Calculated properties

Within r2SCAN meta-GGA, Ar at the Σ5 (001) twist boundary in body-centred cubic Mo (one impurity atom per 0.99 nm²) (remark: this method missed its lab check) is found to have a segregation energy at the most stable site, relative to a substitutional site in bulk Mo (negative = favorable segregation) of -1.91 eV.
Within r2SCAN meta-GGA, Au-segregated Mo(001)/TiN(001) coincidence interface (solute at an Mo site, 1.8 Å from the interface plane, 0.79 nm² of interface per solute atom, matching 8:9 surface unit cells, rotated 45°, TiN at -0.7% and -0.7% strain) (remark: not checked against measurements; an idealized interface, with no sites tried inside the TiN) is found to have an E$_{seg}$ relative to a substitutional site in bulk Mo (negative if bound) of -2.73 eV.